Fe_4 cluster on the bare TiN(111) surface with Ti as the outermost layer, energetically best mounded or standing shape / PBEsol (remark: the slab's magnetism may be an artefact; its magnetic state differs between methods) / minimum Fe-Fe interatomic distance in the cluster 2.21 Å / nearest-neighbour distance to surface Ti 2.49 Å / Bader net charge on the supported cluster (positive = electron-deficient) -1.70 e / total Hirshfeld spin moment of the cluster 10.0 μ_B / energy to detach the cluster from the support with its shape held frozen (positive if bound) 9.33 eV